DFT results

When AlNi$_3$Co$_4$ (space group P2/m, #10) is calculated with DFT-PBEsol, the average of the 12 shortest interatomic distances from the Al site is 2.484 angstrom.